Ag₃PTe₄ (Pmn2₁) by DFT-r2SCAN → cell volume per atom 30 Å3/atom
Sc5Se4 (I4/m), neutral Sc vacancy (4-fold site), 27-atom cell by DFT-r2SCAN → near-Fermi-level density of states (DOS, window half-width ≈ 0.4 eV) 0.789 states/eV per atom